First-principles data

| Formula | Space group | System | Functional | Remark | Result | measured |
|---|---|---|---|---|---|---|
| AlB6N7 | No. 5 | - | DD-RSH-CAM+SOC | - | theoretical largest eigenvalue gap in the neighborhood of the Fermi level 6.254 eV; theoretical gap between the highest occupied and lowest unoccupied levels 6.254 eV | - |
| zinc blende cadmium sulfide | - | - | HSE06@PBE | - | theoretical largest eigenvalue gap in the neighborhood of the Fermi level 2.108 eV; theoretical gap between the highest occupied and lowest unoccupied levels 2.108 eV | band gap = 2.42 eV (sphalerite, 298 K) |
| TeSe3O | No. 1 | As atom occupying a Se lattice site (site 4 of 6), 1 in 18 | r2SCAN+rVV10 | - | theoretical largest eigenvalue gap in the neighborhood of the Fermi level 1.272 eV; theoretical gap between the highest occupied and lowest unoccupied levels 0.000 eV | - |
| BaHSI | No. 186 | - | hybrid DFT (HSE06) | - | theoretical largest eigenvalue gap in the neighborhood of the Fermi level 4.937 eV; theoretical gap between the highest occupied and lowest unoccupied levels 4.937 eV | - |
| SnGeSi4 | I-4m2 | neutral Ge-on-Si antisite (next to 2 Ge and 2 Si), 30-atom cell | N12 | - | theoretical largest eigenvalue gap in the neighborhood of the Fermi level 0.381 eV; theoretical gap between the highest occupied and lowest unoccupied levels 0.381 eV | - |
| Zn2GeSiN4 | No. 82 | Bi atom occupying a Ge lattice site, 1 in 4 | DD-RSH-CAM | doubtful: the run may have ended in a false, metastable or unconverged electronic or spin state | theoretical largest eigenvalue gap in the neighborhood of the Fermi level 1.754 eV; theoretical gap between the highest occupied and lowest unoccupied levels 0.000 eV; total magnetization of the cell 0.500 μB; max. atomic spin moment ms 0.097 μB | - |
| Al3AsSb2 | No. 119 | - | DFT-LDA | - | theoretical largest eigenvalue gap in the neighborhood of the Fermi level 0.972 eV; theoretical gap between the highest occupied and lowest unoccupied levels 0.972 eV | - |
| NiHfGe | No. 216 | neutral Ni interstitial, 24-atom cell | hybrid DFT (HSE06) | - | theoretical largest eigenvalue gap in the neighborhood of the Fermi level 0.214 eV; theoretical gap between the highest occupied and lowest unoccupied levels 0.214 eV | - |
| rock salt lead selenide | No. 225 | Si atom occupying a Pb lattice site, 1 in 16 | SOGGA11-X | - | theoretical largest eigenvalue gap in the neighborhood of the Fermi level 1.931 eV; theoretical gap between the highest occupied and lowest unoccupied levels 1.931 eV | undoped PbSe (cubic, Fm-3m): band gap = 0.28 eV (direct) |
| Ga5InSb6 | No. 156 | - | hybrid DFT (HSE06) | - | theoretical largest eigenvalue gap in the neighborhood of the Fermi level 0.432 eV; theoretical gap between the highest occupied and lowest unoccupied levels 0.432 eV | - |
| rubidium hexaiodopalladate | No. 87 | - | rMGGAC | - | theoretical largest eigenvalue gap in the neighborhood of the Fermi level 0.635 eV; theoretical gap between the highest occupied and lowest unoccupied levels 0.635 eV | - |
| Sn3HfS4Se4 | No. 1 | Cl atom occupying a S lattice site (site 1 of 3), 1 in 12 | HSE06+D3(BJ) | - | theoretical largest eigenvalue gap in the neighborhood of the Fermi level 0.925 eV; theoretical gap between the highest occupied and lowest unoccupied levels 0.000 eV | - |
| Nb2SrKO6F | No. 71 | Ta atom occupying a Nb lattice site, 1 in 8 | r2SCAN+D3(BJ)-ATM | - | theoretical largest eigenvalue gap in the neighborhood of the Fermi level 2.428 eV; theoretical gap between the highest occupied and lowest unoccupied levels 2.428 eV | - |
| RaSrBr4 | R-3m | neutral Sr interstitial, 24-atom cell | MS0 | - | theoretical largest eigenvalue gap in the neighborhood of the Fermi level 4.565 eV; theoretical gap between the highest occupied and lowest unoccupied levels 0.000 eV | - |
| Hf2TiSnS8 | P3m1 | neutral Sn-on-Hf antisite (site 2 of 2), 36-atom cell | HISS | - | theoretical largest eigenvalue gap in the neighborhood of the Fermi level 1.536 eV; theoretical gap between the highest occupied and lowest unoccupied levels 1.536 eV | - |
| PtBr2I2 | No. 12 | Se atom occupying a Br lattice site, 1 in 10 | r2SCAN0 | doubtful | theoretical largest eigenvalue gap in the neighborhood of the Fermi level 1.376 eV; theoretical gap between the highest occupied and lowest unoccupied levels 1.376 eV | - |